DFT results

With DD-r²SCANH with spin-orbit coupling, we obtain for CdLuBaPSe$_2$ (Cmcm) a calculated bandgap energy of 1.74 eV.